With PBEsol, we obtain for Co₂MnPb (Fm3̄m) (uniaxial [001] strain of -1.5%) a density of states within about 0.2 eV of the Fermi level of 0.399 states/eV per atom, a mean Fermi velocity of 4.975 10⁵ m/s, a largest spin moment on one atom of 3.181 μB, an energy relative to the unstrained cell of 1.048 meV/atom and a uniaxial stress, positive in tension of -1.677 GPa. Calculations on α-carbon tetrafluoride with PBEsol+D3(BJ) yield a computed band gap of 9.38 eV. Calculations on CCl3F3Si (C2/m) (at 6 GPa) with HSE12 yield a computed band gap of 8.05 eV. With r2SCAN-L, we obtain for carbonyl sulfide (COS) (R3m) (under 4.5 GPa pressure) a hole mass (harmonic mean over directions) of 2.880 m_e. With optPBE-vdW, we obtain for La3InN2 (P63/mmc) a density of states within about 0.4 eV of the Fermi level of 0.680 states/eV per atom. Calculations on AgAl₈Pt₃Ru₄ (I4/mmm) with PET-OMat-S (machine-learned potential) yield an energy of formation of -0.78 eV per atom. Calculations on C₆H₈FNSe₂ (P4₁) with rVV10 yield a lowest optical phonon at the zone centre (negative if imaginary) of 21.89 cm⁻¹. With r2SCAN, we obtain for NbO₄V (P4̄m2) a net moment of 0.33 μB per atom.